Computed values

According to PBE, C substituting for N in Sr2NCl (space group R-3m) (under +1% of biaxial strain in the (0001) plane, 1 in 7) (remark: doubtful: it includes the strain energy of another functional's geometry) has a ΔE_sub of 3.66 eV.